Simulation summary

Calculations on Pb₂CdSnTe₄ (space group P4mm) with AM05 yield a DOS within ~0.4 eV of EF of 0.182 states/eV per atom.

Calculations on Bi on the Ge site in orthorhombic CuGeO₃ (space group Pmma) (with 25% bismuth) with r2SCAN+rVV10 (remark: not the ground state) yield a net spin magnetisation per cell of 3.05 Bohr magnetons and a largest atomic spin magnetic moment of 0.641 Bohr magnetons.